Simulation summary

| formula | space group | case | functional | remark | result |
|---|---|---|---|---|---|
| YbRh2Si2 | I4/mmm | Pd_Rh, 1 in 10 | HSE06 hybrid DFT | - | substitution energy E_sub 0.85 eV |
| LiMgAs | F-43m | - | PET-OMAD-S (machine-learned potential) | - | bulk modulus B 51 GPa |
| HfRuPtSi2 (100) | I-4m2 | 5.9 Å film | r2SCAN+rVV10+SOC | doubtful: it includes the strain energy of another functional's geometry | surface energy per unit area 2.49 J m⁻² |
| SrPtAuAl5 | Imm2 | (100) surface, 4.1 Å film | HSE06 hybrid DFT | doubtful: it includes the strain energy of another functional's geometry | surface energy per unit area 1.21 J m⁻² |